DFT results

Crystal	Case	Method	Remark	Energy of the transition state relative to the neutral site alone and H2 in the gas [eV]
intact Hf-O bond near the interface of m-HfO2(001) on amorphous SiO2	0.1 Å into the monoclinic HfO2 from interface 2, total charge 0, reaction: among the atoms of Hf-O + H2, a step that breaks Si-O and H-H and forms Si-H, Si-O and O-H	HISS	one path at one site in one model; a more direct path may be much lower; not checked against measurements	2.31